Compound & System & Theory & Remark & Ead (negative values indicate attraction to the surface) [eV] \\
\hline
acetic acid adsorbed on α-cristobalite SiO2(101) with 4.9 single silanols per nm² & adsorbed as the whole molecule, 0.61 per square nanometre & CCSD(T)-corrected RPA+rSE//r2SCAN+rVV10 & this method missed its lab check & -0.83 \\